{"formula": "CdHgTe2", "sg": "P3m1", "case": "P3m1 order with 12% unlike pairs", "xc": "DFT-LDA", "remark": "doubtful: it includes the strain energy of another functional's geometry", "ΔE relative to the P3m1 ordered structure (38% unlike pairs) [meV per atom]": -1.165}
{"formula": "HfSSe", "sg": "P3̄m1", "case": "P3̄m1 ordering, 38% unlike pairs", "xc": "MACE-MPA-0+D3(BJ) (machine-learned potential)", "ΔE relative to the P3m1 ordered structure (38% unlike pairs) [meV per atom]": -11.48}
{"formula": "GaAlP₂", "sg": "P3m1", "case": "P3m1 ordering, 25% unlike pairs", "xc": "GFN1-xTB (tight binding)", "ΔE relative to the P3m1 ordered structure (38% unlike pairs) [meV per atom]": 8.602}
{"formula": "MgZnO₂", "sg": "P3m1", "case": "P3m1 ordering, 25% unlike pairs", "xc": "DFT-LDA", "ΔE relative to the P3m1 ordered structure (38% unlike pairs) [meV per atom]": 2.743}